Calculated properties

LAK on r2SCAN geometries predicts that a Ga atom (bonded to 5 O; to 4 O without the defect; 2.63 Å from the defect) at interstitial H (charge -1; as a hydroxyl; nearest metals Ga at 2.6 Å, Ga at 2.6 Å, Zn at 3.1 Å, Zn at 3.1 Å and Zn at 3.2 Å) in a-InGaZnO4 cooled at a rate of 3 × 10¹² K/s (remark: such values missed their lab check; a learned potential made the glass; metals trap two of the electrons, and in HSE06 such forms are almost never as stable as charge +1; includes a lasting rearrangement of the glass) has a quadrupole coupling C_Q of ⁷¹Ga of 23.3 MHz.